Calculated properties

Task: estimate the DFT-HSE06 result for Al-site Os in alpha-Al₂O₃ (charge 0, spin 1/2, about C3 symmetry, nucleus: Al with 6 O at 1.84 to 2.03 Å, 2.69 Å from the atom with the most spin).
Answer: ²⁷Al quadrupolar coupling constant 4.62 MHz, asymmetry parameter η 0.00, N↑ − N↓ in the atom's Voronoi cell 0.003 electrons and spin-up minus spin-down p occupation in the atom's PAW sphere -0.002 electrons